{"compound": "orthorhombic CuS2", "space_group": "Pnnm, no. 58", "method": "r²SCAN", "remark": "not checked against measurements", "ballistic conductance per area (across the (111) plane) [×10¹⁵ S/m²]": 0.617, "ballistic conductance per area (mean over all planes) [×10¹⁵ S/m²]": 0.614}
{"compound": "a-InGaO (In:Ga = 1:1)", "system": "O atom (neighbours Ga at 1.96 Å (which has 5 O), In at 2.10 Å (6 O), In at 2.27 Å (5 O), In at 2.37 Å (4 O); 2.84 Å from the defect) at an O vacancy (charge +1; the missing O was bonded to 2 In and 1 Ga; nearest metals In at 2.0 Å, Ga at 3.1 Å, In at 3.1 Å, Ga at 3.2 Å and Ga at 3.2 Å)", "method": "r²SCAN", "remark": "not checked against measurements; a learned potential made the glass; this form is never the stable one in HSE06", "isotropic ¹⁷O hyperfine coupling [MHz]": -68.7, "principal ¹⁷O hyperfine value (smallest in size) [MHz]": -59.6, "principal ¹⁷O hyperfine value (middle in size) [MHz]": -59.6, "principal ¹⁷O hyperfine value (largest in size) [MHz]": -86.9}
{"compound": "amorphous multicomponent oxide with In, Ga and Zn cations in a mole ratio of 4:2:3", "system": "O atom (bonded to 1 In and 3 Zn; 2.46 Å from the defect) at an O vacancy holding two H (charge +2; as one H on metal and a hydroxyl; the missing O was bonded to 3 In; nearest metals In at 2.1 Å, In at 2.5 Å, Zn at 2.8 Å, In at 2.9 Å and Zn at 3.4 Å)", "method": "HSE06 on r2SCAN geometries", "remark": "such values missed their lab check; a learned potential made the glass", "quadrupole coupling C_Q of ¹⁷O [MHz]": 3.63}
{"compound": "conversion of the adsorbates Al(CH3CH(CH2)CH3)2 and CuI into the adsorbates Al(CH3CH(CH2)CH3)2I and Cu on θ-CuAl2(001) terminated by aluminum", "method": "harmonic transition-state theory on rev-vdW-DF2", "remark": "this method missed its lab check on barriers; the surface itself rearranges; the barrier may be too low, as DFT didn't follow the whole path", "log10 of the backward rate constant in s⁻¹ (300 °C, per site at unit coverages)": 5.1}
{"compound": "Al(CH3)3Cl(a) + WCl4(a) → Al(CH3)2Cl(a) + W(CH3)Cl4(a) on a W(110) surface", "method": "RPBE//rev-vdW-DF2", "remark": "a bond is so stretched that an adsorbate may be little more than its pieces; the barrier may be far too high, as the path may not begin at the reactant's lowest pose; the path may not begin at the reactant's pose; only an estimate, as no saddle converged", "activation barrier from the separately adsorbed reactants [eV]": 1.60}
{"compound": "HCl adsorbed on the clean Pd(111) surface", "system": "coverage 0.95 per nm², reacted: split into Cl (on Pd) and H (on Pd), 1 Cl-H bond opened", "method": "RPBE", "remark": "the same calculation in r2SCAN+rVV10 missed its lab check", "reactive adsorption energy from the gas (negative if exothermic) [eV]": -0.85}
{"compound": "TiN(111) with θ(O) = 1 at the next N sites and θ(H) = 1/3 on top of the O", "system": "reaction O-H* + HfCp(OMe)3 → O-Hf(C5H5)(OMe)2* + MeOH (with further changes of bonds; HfCp(OMe)3 = (cyclopentadienyl)trimethoxohafnium), 0.93 nm² supercell, gas pressure 10 Pa", "method": "transition-state theory on r2SCAN+rVV10", "remark": "this method missed its lab check on sticking probabilities; an upper limit; no saddle was found", "log10 of the reaction probability per collision (250 °C)": 0.0}
{"compound": "gas-phase reaction SbH2(OEt) → SbH + EtOH", "method": "ωB97M-V//PBE0-D3(BJ)", "remark": "not checked against measurements; the products need a change of spin", "activation enthalpy at 298 K (one step) [kJ/mol]": 197.6, "Gibbs energy of activation at 298 K and 1 bar (one step) [kJ/mol]": 196, "Gibbs energy of activation at 500 K and 1 bar (one step) [kJ/mol]": 195, "Gibbs energy of activation at 700 K and 1 bar (one step) [kJ/mol]": 194}
{"compound": "Si2H6* + F* → SiH3SiH2* + HF* on Ir(111) predosed to 7.8 F per nm²", "system": "supercell area of 1.03 nm²", "method": "harmonic transition-state theory on r2SCAN+rVV10//rev-vdW-DF2", "remark": "the same calculation in rev-vdW-DF2 missed its lab check on clean surfaces' barriers; an adsorbed state may be short-lived; only a state on top of the layer, and a chemisorbed one may have been missed; it may split as it lands; only an estimate, as no saddle converged; may be too fast, as any rise to the separated fragments isn't counted; a reactant or product has no intact minimum", "log10 of the forward rate constant in s⁻¹ (200 °C, per site at unit coverages)": 13.0, "log10 of the forward rate constant in s⁻¹ (300 °C, per site at unit coverages)": 13.1, "log10 of the forward rate constant in s⁻¹ (400 °C, per site at unit coverages)": 13.1}
{"compound": "amorphous multicomponent oxide with In, Ga and Zn cations in a mole ratio of 3:2:1", "system": "In atom (bonded to 5 O; 3.94 Å from the defect) at interstitial H (charge +1; as a hydroxyl; nearest metals Zn at 2.4 Å, Ga at 2.5 Å, In at 2.6 Å, In at 2.9 Å and Ga at 3.0 Å)", "method": "r²SCAN", "remark": "not checked against measurements; a learned potential made the glass; without the cell's charged background, about 0.2 eV higher per unit of positive charge; with the core hole its sign may differ", "initial-state In 1s binding-energy shift (relative to its element's mean in the defect-free film) [eV]": 0.43, "initial-state In 1s binding-energy shift (relative to the same atom without the defect) [eV]": 0.17}
{"compound": "interstitial oxygen in an orthorhombic-phase Hf0.5Zr0.5O2 stack with (001)-oriented tungsten top and bottom electrodes", "system": "d = 1.9 Å from the electrode's outermost plane, interface 1, 7.5×10¹³ cm^-2", "method": "PBEsol", "remark": "one site in one model; the oxide holds a little charge at the Fermi level; only its sign was checked against measurements", "shift of the electron barrier (positive if the effective work function rises) [eV]": -0.03}
{"compound": "gas-phase dissociative electron attachment e⁻ + InMe(iBu) → In(iBu)⁻ + CH3", "method": "ωB97M-V//ωB97X-D3(BJ)", "remark": "not checked against measurements", "thermochemical threshold energy at 0 K [eV]": 0.99}
{"compound": "theta-TaN", "space_group": "P-6m2", "system": "Si migration by the vacancy mechanism, path: the lowest for long-range travel within one plane, on Ta's site, paired with a vacancy of Ta", "method": "PBEsol", "remark": "not checked against measurements", "lowest principal value of the saddle's elastic dipole less the ground state's orientation average (positive if it expands the crystal) [eV]": 3.4, "middle principal value of the saddle's elastic dipole less the ground state's orientation average (positive if it expands the crystal) [eV]": 5.5, "highest principal value of the saddle's elastic dipole less the ground state's orientation average (positive if it expands the crystal) [eV]": 15.1}
{"compound": "gas-phase dissociative electron attachment e⁻ + ZrCl4(NMe3) → ZrCl3(NMe3)⁻ + Cl", "method": "r2SCAN-D4//ωB97X-D3(BJ)", "remark": "not checked against measurements; a ground state's spin is unsure", "thermochemical threshold energy at 0 K [eV]": 4.13}
{"compound": "borophosphosilicate glass with three B and two P to 14 Si (modelled as Si28B6P4O75)", "system": "reaction Si-O + NH3 → Si-NH2 + H-O of one molecule with one Si-O bond, at one 1.61 Å bond picked as typical, with the attacked Si bonded to 4 O, and the leaving O to 2 Si at an angle of 150° to the bond", "method": "r2SCAN on r2SCAN+rVV10 geometries", "remark": "barely checked against measurements; the glass is a bond-switching model; probably about 0.2 eV too low, to judge by coupled cluster on molecules", "transition-state energy (relative to the free gas and the empty glass) [eV]": 2.08}
{"compound": "SiBr2/t-MoSi2(112) (Si-terminated)", "method": "RPBE//rev-vdW-DF2", "remark": "the same calculation in rev-vdW-DF2 missed its lab check", "adsorption energy (negative if bound) [eV]": -1.41, "formation energy (against HBr(g), SiH4(g) and H2(g)) [eV]": -1.55}